With r2SCAN, we obtain for a (101)-oriented tetragonal Ta₂Pt surface (space group I4/mmm) (d_slab = 13.7 Å) a calculated energy band gap of 0.00 eV.
Calculations on MnTiF6 (space group Fm-3m) with HISS yield a calculated energy band gap of 4.88 eV.